First-principles data

formula & functional & remark & ΔE$_{form}$ (ref. CH$_4$(g), SiH$_4$(g), HCl(g), H$_2$(g)) [eV] \\
\hline
SiCl$_2$CH$_3$/Ni(111) & optB88-vdW//rev-vdW-DF2 & the same calculation in rev-vdW-DF2 missed its lab check & -2.93 \\